DFT results

Q: What does ωB97X-D3(BJ) give for the gas-phase ligand exchange Nb((CH3)3CN)(N(CH3)2)3 + BH3 → NbH((CH3)3CN)(N(CH3)2)2 + BH2N(CH3)2?
A: The Nb-H distance (new bond in the first product) is 1.81 Å, the Nb-H Mayer bond order (new bond in the first product) is 0.94, the Hirshfeld charge on the Nb in the first product is 0.69 e, the B-N distance (new bond in the second product) is 1.39 Å, the B-N Mayer bond order (new bond in the second product) is 1.45 and the Hirshfeld charge on the B in the second product is 0.10 e.